Task: estimate the r²SCAN+U fit to orders, Monte Carlo result for YMoO3 in Pnma (transition: Néel).
Answer: antiferromagnetic ordering temperature T_N by total-energy mapping 162 K